[r²SCAN+D3(BJ)] ordered AuBr₀.₅I₀.₅ (Cmme), Zn dopant on an Au site (6-fold site), substituted fraction x = 1/16: calculated maximum bandgap in the neighbourhood of the Fermi energy = 0.926 eV, calculated energy separation between the highest filled and lowest empty states = 0.000 eV